{"formula": "CaB2C6", "sg": "Fmm2", "case": "gap: HSE06, wavelength: 589, thickness: 500", "xc": "r2SCAN with independent particles and HSE06's gap", "difference in optical absorption threshold between polarizations [eV]": 1.47, "linear absorption coefficient at a wavelength of 589 nm [per μm]": 26.93, "theoretical maximum solar cell efficiency for a film 500 nm thick [%]": 31.6, "electronic contribution to the relative permittivity at the independent-particle level": 9.22}
{"formula": "cesium mercury iodide (Cs2Hg3I8)", "sg": "Cm, #8", "case": "gap: HSE06, wavelength: 589, thickness: 500", "xc": "r2SCAN with independent particles and HSE06's gap", "difference in optical absorption threshold between polarizations [eV]": 0.19, "linear absorption coefficient at a wavelength of 589 nm [per μm]": 0.00, "theoretical maximum solar cell efficiency for a film 500 nm thick [%]": 7.9, "electronic contribution to the relative permittivity at the independent-particle level": 4.08}
{"formula": "TiSn2O6", "sg": "P42/mnm", "case": "gap: G0W0, wavelength: 589, thickness: 500", "xc": "r2SCAN with independent particles and G0W0's gap", "difference in optical absorption threshold between polarizations [eV]": 0.33, "linear absorption coefficient at a wavelength of 589 nm [per μm]": 0.00, "theoretical maximum solar cell efficiency for a film 500 nm thick [%]": 0.0, "electronic contribution to the relative permittivity at the independent-particle level": 4.18, "νd": 31.5}
{"formula": "yttrium molybdenum oxide (YMoO3)", "sg": "Pnma, #62", "case": "gap: HSE06, wavelength: 589, thickness: 500", "xc": "r2SCAN+U with independent particles and HSE06's gap", "difference in optical absorption threshold between polarizations [eV]": 0.07, "linear absorption coefficient at a wavelength of 589 nm [per μm]": 0.00, "theoretical maximum solar cell efficiency for a film 500 nm thick [%]": 3.6, "electronic contribution to the relative permittivity at the independent-particle level": 5.12, "νd": 16.4}